Simulation summary

cubic Y2O3 [Ia-3], vacancy of O, charge -1, spin 1/2, about C1 symmetry by PBEsol on HSE06 geometries -> net spin on all the O atoms 0.35 electrons, net spin on all the Y atoms 0.65 electrons
ZnO, Sb replacing Zn, defect charge +2, electron spin 1/2, point symmetry close to C_3v by PBEsol on HSE06 geometries (remark: this charge is never the stable one) -> net spin on all the O atoms 0.71 electrons, net spin on all the Sb atoms 0.19 electrons, net spin on all the Zn atoms 0.10 electrons
quartz (SiO2) [P3221, no. 154], S replacing O, defect charge +1, electron spin 1/2, point symmetry ~C1 by PBEsol on HSE06 geometries -> net spin on all the O atoms 0.29 electrons, net spin on all the S atoms 0.71 electrons, net spin on all the Si atoms 0.00 electrons
tetragonal SrTiO3 [I4/mcm, no. 140], Sr vacancy, defect charge -1, electron spin 1/2, point symmetry ~C1 by r2SCAN on HSE06 geometries (remark: this charge is never the stable one; some of the distortion may be the host's own) -> net spin on all the O atoms 1.09 electrons, net spin on all the Sr atoms -0.01 electrons, net spin on all the Ti atoms -0.07 electrons
monoclinic ZrO2 [P21/c, no. 14], Ti replacing Zr, defect charge +1, electron spin 1/2, point symmetry ~C1 by r2SCAN on HSE06 geometries (remark: a lower, rearranged state exists) -> net spin on all the O atoms 1.07 electrons, net spin on all the Ti atoms -0.03 electrons, net spin on all the Zr atoms -0.04 electrons
rutile TiO2 [P42/mnm], W on Ti's site, charge +1, spin 1/2, about D2h symmetry by HSE -> net spin on all the O atoms 0.16 electrons, net spin on all the Ti atoms 0.18 electrons, net spin on all the W atoms 0.66 electrons
rutile SnO2, O vacancy, q = +1, S = 1/2, approximately C_2v symmetry by r2SCAN on HSE06 geometries -> net spin on all the O atoms 0.50 electrons, net spin on all the Sn atoms 0.50 electrons
ZrSiO4 [I41/amd], vacancy of Si, charge -1, spin 1/2, about C1 symmetry by HSE (remark: the state is in doubt) -> net spin on all the O atoms 1.00 electrons, net spin on all the Si atoms 0.00 electrons, net spin on all the Zr atoms 0.00 electrons